Computed values

Compound & Space group & System & Functional & Result \\
\hline
KMgPO4 (potassium magnesium phosphate) & Pna2_1, no. 33 & - & r2SCAN meta-GGA & cell volume per atom 15 Å^3/atom \\
Be2GeSe4 & I-4, no. 82 & (100) slab & r2SCAN+rVV10 & surface energy γ 0.7 J m-2 \\
Ag2CuPSe4 & Pmn2_1, no. 31 & (010) slab & r2SCAN meta-GGA & surface energy γ 0.1 J m-2 \\
TaNiAl & F-43m & - & r2SCAN meta-GGA & mass per unit volume 9.37 g/cm^3; E_hull (compound itself excluded from the hull) 105 meV atom⁻¹ \\
TlNbO2F2 & Cm, no. 8 & - & r2SCAN+rVV10 & mass per unit volume 6.41 g/cm^3; cohesion energy 5.50 eV per atom \\
Bi2NiO4 & P4/ncc & temperature: 300 & r2SCAN+U & lattice thermal conductivity along the c axis at 300 K (BTE, r2SCAN+U) 6.43 W/(m K) \\
Hg2PoSe & I-42d & - & r2SCAN+rVV10 & mass per unit volume 8.61 g/cm^3; E_hull (compound itself excluded from the hull) 34 meV atom⁻¹; cohesion energy 1.77 eV per atom; density of states at the Fermi level 0.01 per eV per atom \\
Fe2NiBe2Ga & P4/mmm, no. 123 & (001) slab & r2SCAN meta-GGA & vacuum work function 4.6 eV \\
ScInSe2 & R-3m & (0001) surface & r2SCAN+rVV10 & surface energy γ 0.2 J m-2 \\
Nd2O2(SO4) & C2/c & - & DFT (PBEsol) & f-electron excitation energy to the unoccupied bands in the Hubbard-I approximation 6.9 eV \\
KZnGa3P4 & P3m1, no. 156 & - & r2SCAN meta-GGA & cell volume per atom 21 Å^3/atom \\
MgNb5Sb2 & P-4m2, no. 115 & - & r2SCAN+rVV10 & modulus of elasticity in shear 62 GPa; Young's modulus of elasticity 165 GPa \\